Ti6ZrMoC4 [R3m] by SevenNet-l3i5 (machine-learned potential) (remark: without LO-TO splitting) => highest zone-center phonon frequency 683 cm⁻¹
SrTiF6 [R-3m] by PBEsol+U (remark: without LO-TO splitting) => highest zone-center phonon frequency 614 cm⁻¹
Te2Se [R3m], external pressure of 1 GPa by PET-MAD-S 1.6+D3(BJ) (machine-learned potential) (remark: without LO-TO splitting) => highest zone-center phonon frequency 223 cm⁻¹
Ru2GaGe [Fm-3m] by DFT (r2SCAN) (remark: without LO-TO splitting) => highest zone-center phonon frequency 219 cm⁻¹
Sr2YBiO6 [C2/m] by DFT (r2SCAN) (remark: without LO-TO splitting) => highest zone-center phonon frequency 684 cm⁻¹
CaInO2Cl [C2/m] by MACE-MPA-0 (machine-learned potential) (remark: without LO-TO splitting) => highest zone-center phonon frequency 541 cm⁻¹
TiNb2Cr [P4/mmm] by DFT (PBEsol) (remark: without LO-TO splitting) => highest zone-center phonon frequency 256 cm⁻¹
InGaO3 [Cmc21] by PET-MAD-S 1.6+D3(BJ) (machine-learned potential) (remark: without LO-TO splitting) => highest zone-center phonon frequency 724 cm⁻¹
Pd3O8 [R-3] by DFT (r2SCAN) (remark: without LO-TO splitting) => highest zone-center phonon frequency 904 cm⁻¹
LaSc2Cu [P4mm], keeping the LaY2Cu lattice by HSE12s (remark: without LO-TO splitting) => highest zone-center phonon frequency 158 cm⁻¹
CdZn3Se3Te [Cm], +1.5% axial strain in the [001] direction by DFT (r2SCAN) (remark: without LO-TO splitting) => highest zone-center phonon frequency 199 cm⁻¹
Bi3S3O2 [I4/mmm], +1.5% uniaxial strain along [100] by r2SCAN+D3(BJ) (remark: without LO-TO splitting) => highest zone-center phonon frequency 530 cm⁻¹
L12 PtPd3 [Pm-3m], (001) in-plane biaxial strain of -3% by EAM (force field) (remark: without LO-TO splitting) => highest zone-center phonon frequency 222 cm⁻¹
MnCo [Pm-3m], biaxially strained by +3.6% in the (110) plane, cell otherwise fixed by DFT (r2SCAN) (remark: without LO-TO splitting) => highest zone-center phonon frequency 261 cm⁻¹
BiSbGeO5 [Cm], +2.4% uniaxial strain along [001] by DFT (PBEsol) (remark: without LO-TO splitting) => highest zone-center phonon frequency 840 cm⁻¹
PdNi2Ge4 [R-3m], (0001) in-plane biaxial strain of +1.5% by PET-OMat-S (machine-learned potential) (remark: without LO-TO splitting) => highest zone-center phonon frequency 249 cm⁻¹
Ag2Te2Se [C2/m], +1.2% shear strain between [100] and [010] by hybrid DFT (HSE06) (remark: without LO-TO splitting) => highest zone-center phonon frequency 201 cm⁻¹
BaCaCdSb2 [Cmc21] by DFT (r2SCAN) (remark: without LO-TO splitting) => highest zone-center phonon frequency 214 cm⁻¹
BaIr2Ni [R3m] by MACE-MPA-0 (machine-learned potential) (remark: without LO-TO splitting) => highest zone-center phonon frequency 172 cm⁻¹
TaMo2CrO6 [R3] by DFT (PBEsol) (remark: doubtful; without LO-TO splitting) => highest zone-center phonon frequency 659 cm⁻¹
LiZrRuAs [F-43m] by DFT (PBEsol) (remark: without LO-TO splitting) => highest zone-center phonon frequency 396 cm⁻¹
TiFe2Co2Au [Imm2], biaxially strained by +2% in the (001) plane, cell otherwise fixed by EAM (force field) (remark: without LO-TO splitting) => highest zone-center phonon frequency 385 cm⁻¹
V2AuC [R-3m] by PET-OMat-S (machine-learned potential) (remark: without LO-TO splitting) => highest zone-center phonon frequency 704 cm⁻¹
NiCuTe [F-43m] by DFT (PBEsol) (remark: without LO-TO splitting) => highest zone-center phonon frequency 225 cm⁻¹